r²SCAN run on PbV2 [I4/mmm] (remark: without LO-TO splitting) finished: highest-frequency Γ mode without LO–TO splitting = 250 cm⁻¹